First-principles data

We ran r²SCAN on ScHS [P213, cubic] and found that its ΔHf is -1.45 eV atom⁻¹.